* C [Fd-3m], Ru on C's site, charge -1, spin 1/2, about C3v symmetry, nucleus: C with 4 C at 1.54 to 1.56 Å, 3.1 Å from the atom with the most spin, mean of 3 alike: DFT-HSE06 principal ¹³C hyperfine value (smallest in size) 8.44 MHz, principal ¹³C hyperfine value (middle in size) 8.56 MHz, principal ¹³C hyperfine value (largest in size) 10.2 MHz, core-polarization part of the isotropic ¹³C hyperfine coupling 0.02 MHz
* hydroxylated α-quartz SiO2(10-10) with 7.6 vicinal silanols nm⁻², etch step (*O)2SiF2 + HF(g) → (*O)SiF3 + *OH (HF breaking the Si-O back bond, with a neighbouring group of the surface as the proton's relay; once the site has reacted with 1 HF), cell area 1.31 nm²: HSE06-D3(BJ)//r2SCAN+rVV10 with a CCSD(T) cluster correction (remark: not checked against measurements) adsorption energy before reaction (negative if bound) -0.69 eV, reaction energy (from the separated reactants to the product) -0.37 eV
* low-density a-InGaZnO4 model with ρ = 5.24 g·cm⁻³, O atom (bonded to 2 In and 1 Ga; 3.42 Å from the defect) at an O vacancy with one H 3.7 Å away (charge -1; as H on metal; the missing O was bonded to 1 In and 2 Zn; the metals nearest to the vacant site are In at 1.7 Å, Zn at 1.8 Å, Zn at 1.9 Å, Zn at 2.5 Å and Zn at 3.2 Å): LAK on r2SCAN geometries (remark: such values missed their lab check; a learned potential made the glass; metals trap two of the electrons, and in HSE06 such forms are almost never as stable as charge +1) quadrupole coupling C_Q of ¹⁷O 5.21 MHz
* perovskite SrHfO3 with 2 Na for Sr and 1 O vacancy in 8 formula units, lowest arrangement found, stress-free, space group Pm, pseudocubic axes a ≤ b ≤ c: r2SCAN+rVV10 (remark: not checked against measurements; includes local shifts around the defects) mean polar displacement of Hf along a 0.018 Å, mean polar displacement of Hf along b 0.007 Å, mean polar displacement of Hf along c 0.000 Å, ionic polarization from formal charges 4.6 μC/cm²